First-principles data

compound, space group, method, remark, ScAg₅–MgAg₅ mixing energy (P6̄2m endmembers as reference) [meV atom⁻¹]
MgScAg₁₀, #44, BLYP, doubtful: it includes the strain energy of another functional's geometry, 8.137